First-principles data

x = 1.5 composition of a-SiOₓ modeled by Si44O66, one NH3 molecule / transition-state theory on r2SCAN on r2SCAN+rVV10 geometries (remark: not checked against measurements; the glass is a bond-switching model; for the intact gas, which may also react with the glass; uncertain by an order of magnitude or more; a real film may be far more permeable; in some cells a lower path may be missing, or the gas only turns or shifts at the saddle, or one of the path's saddles is unconfirmed, so the barrier may be too low) / log10 of the permeability coefficient in mol/(m·s·Pa) at infinite dilution and 200 °C, median over 5 simulation cells -27.0 / log10 of the permeability coefficient in mol/(m·s·Pa) at infinite dilution and 400 °C, median over 5 simulation cells -23.7 / log10 of the permeability coefficient in mol/(m·s·Pa) at infinite dilution and 900 °C, median over 5 simulation cells -19.9
Zn4 supported on trimethylsilylated α-cristobalite SiO2(101) with OSiMe3 and OH surface densities of 2.4 and 2.4 nm⁻², respectively, most stable isomer not lying flat on the surface / r2SCAN+rVV10 / min. d(Zn–Zn), intracluster 2.59 Å / shortest distance to a surface H atom 2.86 Å / total Bader charge of the cluster 0.09 e / μ_spin(cluster), Hirshfeld 0.0 Bohr magnetons / E_adh, frozen free-cluster reference (positive = bound) 0.36 eV